Crystal & Space group & Case & Functional & Remark & Energy of formation [eV/atom] \\
\hline
PtAuPb2 & Pmma, No. 51 & - & SCAN+rVV10 & - & -0.1 \\
Mo2Re2S7Se & P3m1 & - & r2SCAN+D3(BJ) & - & -0.7 \\
Mn3FePdNi3 & P4mm, No. 99 & - & DFT-PBEsol & - & 0.0 \\
Ag2ScAlO4 & R-3m, No. 166 & - & DFT-r2SCAN & - & -2.3 \\
Cu2ZnSiS3Te & Cc, No. 9 & - & DFT-r2SCAN & doubtful: it includes the strain energy of another functional's geometry & -0.5 \\
MgCoCl3I & P1, No. 1 & - & DFT (LDA) & doubtful: it includes the strain energy of another functional's geometry & -1.1 \\
CuGa2Te4 & I-42m, No. 121 & initialized in the I-42m phase & DFT-r2SCAN & - & -0.3 \\
Y4LuSb5 & I4/m & - & DFT-r2SCAN & - & -1.4 \\
Sc6Zn6SnPb2 & C2/m & - & vdW-DF-cx & doubtful: it includes the strain energy of another functional's geometry & -0.4 \\
Sr2ScBiSn2O9 & Cmmm, No. 65 & - & DFT-PBEsol & - & -2.3 \\
Cd4OS3 & Pmn2_1, No. 31 & - & DFT-PBEsol & - & -0.7 \\
PbWS2Se2 & P-3m1, No. 164 & - & DFT-HSE06 & doubtful: it includes the strain energy of another functional's geometry & 0.0 \\